GaS3Si [No. 162]
functional: r²SCAN+rVV10
compression modulus: 41 GPa

Ag6MgSr12 [No. 204]
functional: r2SCAN meta-GGA
shear modulus of elasticity: 8.5 GPa
tensile modulus: 22.2 GPa
Poisson's coefficient ν: 0.30
volumetric mass density: 3.87 g/cm^3
bulk modulus under hydrostatic loading: 18.9 GPa
universal elastic anisotropy index: 0.11

B4Fr2O9Si [No. 5]
functional: r²SCAN shifted to the HSE06 gap
direct optical absorption onset E_onset at 1 μm⁻¹: 7.00 eV
computed offset of the absorption onset above the band gap: 0.96 eV
direct optical absorption onset E_onset at 10 μm⁻¹: 8.26 eV
direct absorption coefficient at 589 nm: 0.00 per μm
ideal solar cell efficiency for a 0.5 μm thick absorber with direct absorption only: 0.0 %

Ga4PtRuSc2 [No. 38], 99Ru Mössbauer spectrum
functional: r2SCAN meta-GGA
Ru IS vs. Ru metal: -0.28 mm/s
ruthenium nuclear quadrupole coupling e²Qq: 0.13 mm/s
principal EFG component Vzz at the Ru site: 1.69 ×10²¹ V/m²
EFG asymmetry parameter η at the Ru site: 0.42

MnTe6V2 [No. 12]
functional: r²SCAN+rVV10
Te 5p orbital occupancy per atom: 4.3
tellurium 5p band centre (filled states only, Fermi level at zero): -2.86 eV

In4MgPd2 [No. 166]
functional: r2SCAN meta-GGA
density of states at the Fermi energy: 0.40 per eV per atom

CoFe2P2Ru [No. 26]
functional: r2SCAN meta-GGA
P 3p orbital occupancy per atom: 3.6
phosphorus 3p band centre (filled states only, Fermi level at zero): -5.96 eV

Tl2Ag2PtO6 [C2/m]
functional: r²SCAN shifted to the HSE06 gap
principal refractive index at 589 nm (axis inclined 13° to c): 2.42
refractive index at 589 nm in a direction 11° from the a axis: 2.76
index of refraction for b-polarized light (589 nm): 2.79